{"compound": "(10-10) α-quartz SiO2 bearing 7.6 vicinal OH groups per nm²", "system": "etch step (*O)3Si(OH) + HF(g) → (*O)2SiF(OH) + *OH (HF breaking the Si-O back bond), computational cell spanning 1.31 nm² in the surface plane", "method": "HSE06-D3(BJ)//r2SCAN+rVV10 with a ωB97M-V cluster correction", "remark": "not checked against measurements", "energy of adsorption before reaction (negative = favourable) [eV]": -0.64}